r²SCAN run on Si substituting for Al at the (101)[010] symmetric tilt grain boundary in θ-CuAl2, substituting for Al 3.5 Å from the boundary plane, one solute atom per 0.92 nm² (remark: not checked against measurements; a lower structure of the clean boundary exists) finished: E_seg vs. substitutional solute in bulk CuAl2 (E_seg < 0: segregation favored) = -0.06 eV